Simulation summary

When AuNi$_2$In (I$\bar{4}$m2) is calculated with GGA-PBEsol, the lowest zone-center optical phonon frequency (negative if imaginary) is 122.9 cm^-1, the phonon-limited in-plane resistivity ρ$_{ab}$ at 300 K is 10.06 micro-ohm cm, the ρ$_c$ (phonon-limited, 300 K) is 5.793 micro-ohm cm, the electron-phonon coupling constant λ is 0.170 and the electron mean free path at 300 K is 12.94 nm.